Relaxed structures from a DFT study of Si2Cl6 adsorbed on Si-terminated C54-TiSi2(111) precovered with 8.8 Si per nm²

They can include metastable forms and reference structures, such as a clean host or a free molecule. Learned potentials proposed many of the starting structures, and made any amorphous part.

A slab (Cl6Si62Ti24), relaxed in rev-vdW-DF2 with the first 30 atoms held:
92
Lattice="11.8869 0 0 -3.2621 11.4608 0 0 0 27.5" pbc="T T F"
Si 0.07 2.651 6
Si 6.014 2.651 6
Si 2.945 6.471 6
Si 8.889 6.471 6
Si -0.123 10.292 6
Si 5.82 10.292 6
Si 3.042 1.896 6.934
Si 8.986 1.896 6.934
Si -0.026 5.716 6.934
Si 5.917 5.716 6.934
Si 2.849 9.536 6.934
Si 8.792 9.536 6.934
Ti 5.072 0.384 7.256
Ti 11.016 0.384 7.256
Ti 2.004 4.204 7.256
Ti 7.947 4.204 7.256
Ti -1.065 8.024 7.256
Ti 4.879 8.024 7.256
Ti -0.968 3.448 8.19
Ti 4.975 3.448 8.19
Ti 1.907 7.269 8.19
Ti 7.85 7.269 8.19
Ti -1.162 11.089 8.19
Ti 4.782 11.089 8.19
Si 1.062 1.936 8.512
Si 7.005 1.936 8.512
Si 3.937 5.757 8.512
Si 9.88 5.757 8.512
Si 0.868 9.577 8.512
Si 6.812 9.577 8.512
Si 4.016 1.183 9.428
Si 9.96 1.183 9.428
Si 0.948 5.003 9.428
Si 6.891 5.004 9.427
Si -2.12 8.825 9.427
Si 3.821 8.825 9.428
Si 2.914 3.441 9.702
Si 8.859 3.441 9.702
Si -0.153 7.262 9.702
Si 5.787 7.262 9.7
Si 2.721 11.083 9.703
Si 8.665 11.082 9.702
Si -0.041 2.653 10.685
Si 5.904 2.654 10.684
Si 2.834 6.474 10.686
Si 8.781 6.477 10.683
Si -0.233 10.295 10.685
Si 5.709 10.295 10.684
Ti 2.023 1.16 10.991
Ti 7.967 1.16 10.992
Ti -1.045 4.979 10.989
Ti 4.896 4.978 10.987
Ti 1.83 8.801 10.994
Ti 7.773 8.802 10.987
Ti 4.933 0.385 11.933
Ti 10.875 0.385 11.932
Ti 1.863 4.204 11.932
Ti 7.807 4.206 11.931
Ti -1.202 8.026 11.93
Ti 4.737 8.027 11.932
Si 3.924 2.742 12.174
Si 9.866 2.742 12.179
Si 0.855 6.561 12.177
Si 6.794 6.565 12.159
Si -2.214 10.383 12.175
Si 3.731 10.384 12.177
Si 0.954 1.892 13.202
Si 6.9 1.896 13.203
Si 3.832 5.714 13.199
Si 9.776 5.713 13.198
Si 0.76 9.533 13.204
Si 6.707 9.532 13.201
Si 2.866 0.424 13.568
Si 8.811 0.425 13.573
Si -0.204 4.243 13.57
Si 5.74 4.245 13.558
Si 2.674 8.064 13.574
Si 8.619 8.066 13.556
Si 4.801 1.968 14.348
Si 1.735 5.781 14.35
Si 7.667 5.793 14.319
Si -1.338 9.602 14.35
Si 4.61 9.603 14.348
Si 10.746 1.965 14.353
Cl 7.749 3.279 16.867
Cl 4.994 6.082 16.97
Cl 10.122 5.658 17.15
Cl 7.426 8.389 17.201
Si 8.36 4.937 17.92
Si 6.698 6.634 17.974
Cl 8.718 4.336 19.847
Cl 6.19 6.968 19.932

A slab (Cl6Si62Ti24), relaxed in rev-vdW-DF2 with the first 30 atoms held:
92
Lattice="11.8869 0 0 -3.2621 11.4608 0 0 0 27.5" pbc="T T F"
Si 0.07 2.651 6
Si 6.014 2.651 6
Si 2.945 6.471 6
Si 8.889 6.471 6
Si -0.123 10.292 6
Si 5.82 10.292 6
Si 3.042 1.896 6.934
Si 8.986 1.896 6.934
Si -0.026 5.716 6.934
Si 5.917 5.716 6.934
Si 2.849 9.536 6.934
Si 8.792 9.536 6.934
Ti 5.072 0.384 7.256
Ti 11.016 0.384 7.256
Ti 2.004 4.204 7.256
Ti 7.947 4.204 7.256
Ti -1.065 8.024 7.256
Ti 4.879 8.024 7.256
Ti -0.968 3.448 8.19
Ti 4.975 3.448 8.19
Ti 1.907 7.269 8.19
Ti 7.85 7.269 8.19
Ti -1.162 11.089 8.19
Ti 4.782 11.089 8.19
Si 1.062 1.936 8.512
Si 7.005 1.936 8.512
Si 3.937 5.757 8.512
Si 9.88 5.757 8.512
Si 0.868 9.577 8.512
Si 6.812 9.577 8.512
Si 4.016 1.183 9.428
Si 9.96 1.183 9.428
Si 0.947 5.004 9.428
Si 6.892 5.003 9.428
Si -2.122 8.824 9.428
Si 3.824 8.824 9.427
Si 2.915 3.441 9.702
Si 8.858 3.441 9.702
Si -0.156 7.262 9.7
Si 5.791 7.261 9.703
Si 2.721 11.082 9.702
Si 8.665 11.082 9.703
Si -0.04 2.653 10.685
Si 5.902 2.654 10.685
Si 2.838 6.476 10.684
Si 8.777 6.474 10.686
Si -0.235 10.295 10.685
Si 5.711 10.295 10.685
Ti 2.024 1.16 10.992
Ti 7.966 1.159 10.989
Ti -1.047 4.978 10.988
Ti 4.899 4.979 10.99
Ti 1.83 8.801 10.987
Ti 7.774 8.8 10.994
Ti 4.933 0.385 11.931
Ti 10.876 0.384 11.933
Ti 1.863 4.206 11.93
Ti 7.807 4.205 11.933
Ti -1.207 8.026 11.932
Ti 4.741 8.025 11.931
Si 3.923 2.742 12.178
Si 9.867 2.74 12.174
Si 0.851 6.564 12.158
Si 6.798 6.561 12.179
Si -2.213 10.384 12.177
Si 3.731 10.383 12.174
Si 0.957 1.893 13.203
Si 6.902 1.893 13.2
Si 3.83 5.711 13.199
Si 9.777 5.714 13.203
Si 0.764 9.531 13.2
Si 6.702 9.532 13.205
Si 2.868 0.423 13.571
Si 8.81 0.423 13.567
Si -0.204 4.242 13.559
Si 5.74 4.244 13.572
Si 2.675 8.066 13.556
Si 8.617 8.064 13.572
Si 4.807 1.96 14.346
Si 10.746 1.966 14.349
Si 1.721 5.79 14.319
Si -1.331 9.602 14.349
Si 4.603 9.603 14.35
Si 7.68 5.781 14.351
Cl 2.152 3.229 16.779
Cl 4.311 6.474 16.965
Cl 1.454 8.242 17.234
Cl -0.637 5.042 17.317
Si 1.276 4.672 17.956
Si 2.542 6.678 17.993
Cl 1.182 3.931 19.864
Cl 3.001 7.114 19.943

A slab (Cl6Si62Ti24), relaxed in rev-vdW-DF2 with the first 30 atoms held:
92
Lattice="11.8869 0 0 -3.2621 11.4608 0 0 0 27.5" pbc="T T F"
Si 0.07 2.651 6
Si 6.014 2.651 6
Si 2.945 6.471 6
Si 8.889 6.471 6
Si -0.123 10.292 6
Si 5.82 10.292 6
Si 3.042 1.896 6.934
Si 8.986 1.896 6.934
Si -0.026 5.716 6.934
Si 5.917 5.716 6.934
Si 2.849 9.536 6.934
Si 8.792 9.536 6.934
Ti 5.072 0.384 7.256
Ti 11.016 0.384 7.256
Ti 2.004 4.204 7.256
Ti 7.947 4.204 7.256
Ti -1.065 8.024 7.256
Ti 4.879 8.024 7.256
Ti -0.968 3.448 8.19
Ti 4.975 3.448 8.19
Ti 1.907 7.269 8.19
Ti 7.85 7.269 8.19
Ti -1.162 11.089 8.19
Ti 4.782 11.089 8.19
Si 1.062 1.936 8.512
Si 7.005 1.936 8.512
Si 3.937 5.757 8.512
Si 9.88 5.757 8.512
Si 0.868 9.577 8.512
Si 6.812 9.577 8.512
Si 4.017 1.183 9.427
Si 9.959 1.184 9.428
Si 0.948 5.003 9.428
Si 6.891 5.003 9.428
Si -2.121 8.825 9.428
Si 3.823 8.823 9.428
Si 2.915 3.441 9.702
Si 8.858 3.442 9.703
Si -0.153 7.261 9.702
Si 5.789 7.261 9.702
Si 2.722 11.082 9.703
Si 8.663 11.082 9.7
Si -0.041 2.654 10.684
Si 5.904 2.655 10.685
Si 2.834 6.474 10.685
Si 8.779 6.473 10.685
Si -0.231 10.296 10.684
Si 5.708 10.294 10.686
Ti 2.024 1.16 10.988
Ti 7.968 1.16 10.994
Ti -1.044 4.98 10.992
Ti 4.898 4.98 10.989
Ti 1.831 8.799 10.99
Ti 7.771 8.798 10.988
Ti 4.934 0.384 11.931
Ti 10.874 0.386 11.932
Ti 1.864 4.205 11.931
Ti 7.807 4.205 11.933
Ti -1.205 8.026 11.93
Ti 4.738 8.025 11.933
Si 3.925 2.742 12.175
Si 9.868 2.743 12.177
Si 0.854 6.562 12.178
Si 6.798 6.561 12.174
Si -2.218 10.384 12.159
Si 3.73 10.381 12.179
Si 0.958 1.891 13.2
Si 6.896 1.892 13.205
Si 3.833 5.713 13.2
Si 9.775 5.714 13.203
Si 0.762 9.531 13.199
Si 6.709 9.534 13.203
Si 2.869 0.426 13.557
Si 8.81 0.424 13.572
Si -0.2 4.244 13.57
Si 5.742 4.243 13.567
Si 2.672 8.064 13.572
Si 8.615 8.063 13.559
Si 10.75 1.962 14.349
Si 1.739 5.78 14.346
Si 7.678 5.786 14.349
Si -1.347 9.611 14.32
Si 4.797 1.963 14.35
Si 4.612 9.601 14.351
Cl -0.921 7.048 16.776
Cl 1.245 10.285 16.978
Cl 1.656 0.6 17.245
Cl 8.178 8.867 17.311
Si -1.798 8.489 17.955
Si -0.525 10.491 18.003
Cl -1.901 7.74 19.86
Cl -0.071 10.918 19.956

A slab (Cl6Si62Ti24), relaxed in rev-vdW-DF2 with the first 30 atoms held:
92
Lattice="11.8869 0 0 -3.2621 11.4608 0 0 0 27.5" pbc="T T F"
Si 0.07 2.651 6
Si 6.014 2.651 6
Si 2.945 6.471 6
Si 8.889 6.471 6
Si -0.123 10.292 6
Si 5.82 10.292 6
Si 3.042 1.896 6.934
Si 8.986 1.896 6.934
Si -0.026 5.716 6.934
Si 5.917 5.716 6.934
Si 2.849 9.536 6.934
Si 8.792 9.536 6.934
Ti 5.072 0.384 7.256
Ti 11.016 0.384 7.256
Ti 2.004 4.204 7.256
Ti 7.947 4.204 7.256
Ti -1.065 8.024 7.256
Ti 4.879 8.024 7.256
Ti -0.968 3.448 8.19
Ti 4.975 3.448 8.19
Ti 1.907 7.269 8.19
Ti 7.85 7.269 8.19
Ti -1.162 11.089 8.19
Ti 4.782 11.089 8.19
Si 1.062 1.936 8.512
Si 7.005 1.936 8.512
Si 3.937 5.757 8.512
Si 9.88 5.757 8.512
Si 0.868 9.577 8.512
Si 6.812 9.577 8.512
Si 4.017 1.183 9.428
Si 9.96 1.184 9.427
Si 0.948 5.004 9.427
Si 6.89 5.004 9.428
Si -2.121 8.823 9.428
Si 3.822 8.823 9.428
Si 2.916 3.441 9.702
Si 8.856 3.442 9.7
Si -0.154 7.262 9.702
Si 5.79 7.262 9.703
Si 2.72 11.082 9.702
Si 8.665 11.081 9.702
Si -0.038 2.656 10.683
Si 5.902 2.654 10.686
Si 2.835 6.475 10.685
Si 8.777 6.475 10.684
Si -0.235 10.294 10.685
Si 5.71 10.294 10.684
Ti 2.024 1.159 10.989
Ti 7.965 1.157 10.987
Ti -1.045 4.981 10.987
Ti 4.899 4.98 10.994
Ti 1.829 8.8 10.991
Ti 7.774 8.8 10.992
Ti 4.931 0.384 11.932
Ti 10.876 0.385 11.93
Ti 1.866 4.205 11.931
Ti 7.805 4.206 11.932
Ti -1.206 8.025 11.932
Ti 4.739 8.025 11.933
Si 3.923 2.74 12.177
Si 9.862 2.744 12.16
Si 0.855 6.562 12.176
Si 6.8 6.564 12.177
Si -2.215 10.382 12.179
Si 3.73 10.382 12.173
Si 0.957 1.892 13.199
Si 6.9 1.893 13.199
Si 3.829 5.713 13.204
Si 9.775 5.711 13.201
Si 0.76 9.532 13.201
Si 6.705 9.535 13.202
Si 2.864 0.423 13.571
Si 8.808 0.423 13.557
Si -0.2 4.245 13.557
Si 5.742 4.243 13.574
Si 2.672 8.064 13.568
Si 8.618 8.066 13.573
Si 4.803 1.96 14.349
Si 10.735 1.97 14.321
Si 1.73 5.782 14.35
Si 7.679 5.782 14.348
Si 4.606 9.608 14.347
Si -1.334 9.605 14.353
Cl 7.52 10.854 16.833
Cl 8.021 2.174 16.98
Cl 1.266 1.763 17.183
Cl 10.444 4.488 17.228
Si 11.383 1.03 17.924
Si 9.722 2.726 17.989
Cl 11.721 0.393 19.843
Cl 9.213 3.044 19.95
